Computed values

compound & space group & theory & result \\
\hline
YMnAl$_{5}$ & P4/mmm & DFT (r2SCAN) & bulk modulus B$_{0}$ 80 GPa \\
Na$_{5}$AgAs$_{2}$ & P6$_{3}$/mmc & DFT (r2SCAN) & non-SOC r2SCAN band gap 0.76 eV \\
Ba$_{5}$Pt$_{2}$GaO$_{11}$ & Pnma & hybrid DFT (HSE06) & theoretical VBM–CBM gap 0.76 eV \\
C$_{8}$H$_{8}$O$_{2}$ & P$\bar{1}$ & r2SCAN+rVV10 & energy separation between the two highest valence bands 0.28 eV \\
Na2CuMnO4 & P2/m & r2SCAN+U & density-of-states mass of conduction electrons 6.9 mₑ; effective DOS N$_{c}$ (T = 300 K) 4.6e+20 cm^-3; energy offset of the next same-spin conduction band 0.00 eV; hole eff. mass 3.7 mₑ; m$_{dh}$* 5.6 mₑ; N$_{v}$ at room temperature 3.3e+20 cm^-3 \\
C$_{20}$H$_{12}$N$_{2}$O$_{4}$Pb & P$\bar{1}$ & r2SCAN+rVV10 & bulk modulus B$_{0}$ 14 GPa \\
anti-PbCl2-type Cs$_{2}$S & - & r2SCAN+rVV10 shifted to the HSE06 gap & photon energy at which the direct absorption coefficient reaches 1 μm⁻¹ 3.55 eV; theoretical absorption onset relative to the band gap 0.29 eV; photon energy at which the direct absorption coefficient reaches 10 μm⁻¹ 4.08 eV; coefficient of direct absorption for 589 nm light 0.00 per μm; ideal solar cell efficiency for a 0.5 μm thick absorber with direct absorption only 1.0 % \\
TiTa$_{2}$Se$_{2}$S$_{4}$ & P3m1 & hybrid DFT (HSE06) & magnitude of the largest Ta magnetic moment within atomic spheres 0.39 μB \\
Au2GaAl & R3m & DFT (r2SCAN) & ε$_{2}$^inter(3 eV) 10; ε$_{2}$^inter(5 eV) 3.6 \\
Sr$_{4}$Rh$_{2}$Ga$_{3}$ & C2/m & DFT (r2SCAN) & free-carrier plasma frequency 3.00 eV; √⟨v_F²⟩ 4.04 ×10⁵ m/s; bulk resistivity × electron mean free path 24.2 ×10⁻¹⁶ Ω m²; lowest plasma frequency ω$_{p}$ 2.47 eV; highest plasma frequency ω$_{p}$ in any direction 3.65 eV; resistivity scaling figure of merit ρλ for the best axis 17.1 ×10⁻¹⁶ Ω m² \\
Na$_{4}$BeCl$_{6}$ & Cc & r2SCAN+rVV10 & energy separation between the two highest valence bands 0.00 eV \\
AuCrSe4 & P2/m & hybrid DFT (HSE06) & theoretical VBM–CBM gap 0.61 eV \\
La$_{6}$SnP$_{2}$Te$_{3}$ & C2/m & r2SCAN+rVV10 & G 34.8 GPa; elastic modulus 88.0 GPa; Poisson's coefficient ν 0.27; crystal density 6.04 g/cm³; bulk modulus 62.5 GPa; universal elastic anisotropy (A$_{U}$) 1.7 \\
Cu$_{5}$Ga & C2/m & DFT (r2SCAN) & reflectance at 450 nm 48 %; reflectance at 550 nm 64 %; reflectance at 633 nm 86 %; reflectance at 650 nm 89 % \\
AlCr$_{5}$S$_{8}$ & F$\bar{4}$3m & DFT (r2SCAN) & ratio of bulk to shear moduli (K/G) 2.26; compressional wave velocity 6.53 km s⁻¹; shear-wave speed c$_{s}$ 3.45 km s⁻¹; mean sound speed 3.85 km s⁻¹; Debye temperature T$_{D}$ 436 K; minimum lattice thermal conductivity κ$_{min}$ 1.1 W/(m K) \\
SrCaRu2Si2 & P4mm & DFT (r2SCAN) & bulk modulus B$_{0}$ 54 GPa \\